formula, system, functional, remark, enthalpy change of the reaction at 298 K [eV]
reaction Ru(PhEt)(chd)(g) + 5 CH3CH(CH3)OH(g) → Ru(s) + 5 CH3C(CH3)O(g) + 7 C2H4(g), "PhEt: ethylbenzene, chd: 1,3-cyclohexadiene", ωB97M(2) with measured sublimation enthalpies, the same calculation in ωB97M-V missed its lab check, 5.38
the reaction Ni(iPr-dad)2(g) + 1/3 Si3H8(g) → NiSi(s) + 10/3 CH3CHCH2(g) + 2 CH3CN(g) + 2 HCN(g) + 10/3 H2(g), "iPr-dad: 1,4-diisopropyl-1,4-diazabutadiene", ωB97M-V with measured sublimation enthalpies and rev-vdW-DF2's formation energy of the solid, this method missed its lab check, 3.60
net deposition reaction Ti(CH3)Cl3 (g) + 2 SiH3CH3 (g) -> TiSi2 (s) + 3 CH4 (g) + 3 HCl (g), -, ωB97M(2) with measured sublimation enthalpies and rev-vdW-DF2's formation energy of the solid, the same calculation in ωB97M-V missed its lab check, -0.06
reaction Mo(PhMe)2(g) + 7 N2H4(g) → Mo(s) + 14 HCN(g) + 15 H2(g), -, ωB97M-V with measured sublimation enthalpies, this method missed its lab check, 11.14
reaction Mo((CH3)3CN)2(N(CH3)2)2(g) + 2 SiH4(g) → MoSi2(s) + 2 CH3C(CH2)CH3(g) + 2 CH3NCH2(g) + 3 H2(g) + 2 NH3(g), -, ωB97M(2) with measured sublimation enthalpies and rev-vdW-DF2's formation energy of the solid, the same calculation in ωB97M-V missed its lab check, -0.21
the reaction Ni(dmap)2(g) + 3 SiH2I2(g) → NiSi2(s) + CH3N(CH3)CH2C(CH3)O(g) + CH3CHCH2(g) + CH3NCH2(g) + SiI2(g) + H2(g) + H2O(g) + 4 HI(g), dmap: 1-dimethylamino-2-propoxide, CCSD(T) with measured sublimation enthalpies and rev-vdW-DF2's formation energy of the solid, -, 4.21
reaction Ru(tmm)(CO)3(g) + 6 AlH3(N(CH3)3)(g) → RuAl6(s) + CH3C(CH2)CH3(g) + 6 N(CH3)3(g) + 3 CO(g) + 8 H2(g), tmm: trimethylenemethane, CCSD(T) with measured sublimation enthalpies and rev-vdW-DF2's formation energy of the solid, -, -1.09
the reaction 3 Ir(C2H4)2Cp(g) + 5/3 Si3H8(g) → Ir3Si5(s) + 3 CpH(g) + 6 C2H4(g) + 31/6 H2(g), -, CCSD(T) with measured sublimation enthalpies and rev-vdW-DF2's formation energy of the solid, -, -5.85
the reaction NbH3Cp2(g) + 4/3 Si3H8(g) → NbSi2(s) + 2 cyclo[CH(SiH3)CHCHCHCH](g) + 23/6 H2(g), -, CCSD(T) with measured sublimation enthalpies and rev-vdW-DF2's formation energy of the solid, -, -1.42
the reaction Ti(N(CH3)2)3Cp(g) + 4 AlH3(N(CH3)3)(g) → Al3Ti(s) + AlCp(g) + 4 N(CH3)3(g) + 3 HN(CH3)2(g) + 9/2 H2(g), -, ωB97M-V with measured sublimation enthalpies and rev-vdW-DF2's formation energy of the solid, this method missed its lab check, 1.23
reaction 3 RhCp(CO)2(g) + 4 SiH4(g) → Rh3Si4(s) + 3 CpH(g) + 6 CO(g) + 13/2 H2(g), -, CCSD(T) with measured sublimation enthalpies and rev-vdW-DF2's formation energy of the solid, -, -3.83
reaction IrCp(CO)2(g) + 29/4 O2(g) → Ir(s) + 7 CO2(g) + 5/2 H2O(g), -, ωB97M(2) with measured sublimation enthalpies, the same calculation in ωB97M-V missed its lab check, -31.84
reaction Rh(acac)(cod)(g) + 41/6 Zn(C2H5)2(g) → Rh(s) + 41/6 Zn(g) + CH2CO(g) + 56/3 C2H4(g) + CO(g) + 16/3 H2(g), "acac: acetylacetonate, cod: 1,5-cyclooctadiene", ωB97M(2) with measured sublimation enthalpies, the same calculation in ωB97M-V missed its lab check, 18.74
reaction 2 Co(acac)2(g) + 9 Al(N(CH3)2)3(g) → Co2Al9(s) + 4 CH3CHCH2(g) + 19 CH3NCH2(g) + 4 C2H4(g) + 8 HCN(g) + 8 CO(g) + 47/2 H2(g), acac: acetylacetonate, ωB97M(2) with measured sublimation enthalpies and rev-vdW-DF2's formation energy of the solid, the same calculation in ωB97M-V missed its lab check, 48.72
the reaction Ru(acac)2(CO)2(g) + 10 SiHCl3(g) → RuSi(s) + 5 SiCl4(g) + 4 SiCl2(g) + 5 C2H2(g) + 2 CO(g) + 2 H2(g) + 2 HCl(g) + 4 H2O(g), acac: acetylacetonate, ωB97M(2) with measured sublimation enthalpies and rev-vdW-DF2's formation energy of the solid, the same calculation in ωB97M-V missed its lab check, 18.32
reaction Co(acac)3(g) + 2 SiHCl3(g) + 13/2 H2(g) → CoSi2(s) + 2 CH2CO(g) + 5 C2H4(g) + CO(g) + 6 HCl(g) + 3 H2O(g), acac: acetylacetonate, ωB97M-V with measured sublimation enthalpies and rev-vdW-DF2's formation energy of the solid, this method missed its lab check, 7.99